Computed values

We ran PBE+D3(BJ) on Hf2CS2 in #139 (remark: doubtful) and found that its density of states within about 0.2 eV of the Fermi level is 0.075 states/eV per atom. When a sheet of TaWMo2Se8 is calculated with GGA-PBE, the density of states within about 0.2 eV of the Fermi level is 0.484 states/eV per atom. When Ni2MnGa in Fm-3m (+3% biaxial strain in the (111) plane) is calculated with GGA-PBEsol, the density of states within about 0.2 eV of the Fermi level is 0.696 states/eV per atom, the mean Fermi velocity is 4.185 10⁵ m/s, the spin polarisation near the Fermi level is -32.28 %, the largest spin moment on one atom is 3.256 μB, the energy relative to the unstrained cell is 23.92 meV/atom and the mean in-plane stress, positive in tension is 10.35 GPa. Experiment gives unstrained Ni2MnGa (L2_1 austenite, Fm-3m) an ordered moment of 3.84 μB (for Mn, neutron diffraction). When TaNb3CN3 in #25 (uniaxially strained by -1% along [001]) is calculated with GGA-PBE, the density of states within about 0.2 eV of the Fermi level is 0.364 states/eV per atom, the energy relative to the unstrained cell is 1.546 meV/atom and the uniaxial stress, positive in tension is -4.718 GPa. When a 2D slab of tantalum disulfide (TaS2) (in-plane εxx = εyy = -2.4%) is calculated with GGA-PBE, the density of states within about 0.2 eV of the Fermi level is 0.721 states/eV per atom, the energy relative to the unstrained cell is 19.55 meV/atom and the mean in-plane stress, positive in tension is -4.346 N/m. When InSbPAs in Pmm2 (-0.75% biaxial strain in the (010) plane) is calculated with GGA-PBE (remark: doubtful: the k-mesh, or the interpolation on it, may be too coarse), the density of states within about 0.2 eV of the Fermi level is 0.254 states/eV per atom and the mean Fermi velocity is 6.077 10⁵ m/s. When Mn2SeTe in #187 ((0001) biaxial strain, ε∥ = +1.6%, ε⊥ = 0) is calculated with GGA-PBE (remark: doubtful), the density of states within about 0.2 eV of the Fermi level is 0.059 states/eV per atom. When Ti2Mo2CN in #44 (biaxial ε∥ = +1.6%, (100) plane) is calculated with vdW-DF-C09, the density of states within about 0.2 eV of the Fermi level is 0.730 states/eV per atom. We ran GGA-PBE on FeCo2Pd in P4mm (+3.6% biaxial strain in the (110) plane, other dimensions held) and found that its density of states within about 0.2 eV of the Fermi level is 0.933 states/eV per atom, its mean Fermi velocity is 3.191 10⁵ m/s, its spin polarisation near the Fermi level is -64.15 %, its largest spin moment on one atom is 2.895 μB and its mean in-plane stress, positive in tension is 11.77 GPa. We ran r²SCAN on GdOs3Pb2 in #191 (P = 3 GPa) and found that its density of states within about 0.2 eV of the Fermi level is 0.891 states/eV per atom, its spin polarisation near the Fermi level is -21.53 % and its largest spin moment on one atom is 6.762 μB. When CoAgSi2 in Pmn21 is calculated with GGA-PBEsol, the density of states within about 0.2 eV of the Fermi level is 0.396 states/eV per atom. When Ni3AuCu2Sn2 in #6 (biaxial ε∥ = -1.2%, (001) plane) is calculated with GGA-PBEsol, the density of states within about 0.2 eV of the Fermi level is 0.496 states/eV per atom, the energy relative to the unstrained cell is 2.363 meV/atom and the mean in-plane stress, positive in tension is -1.928 GPa.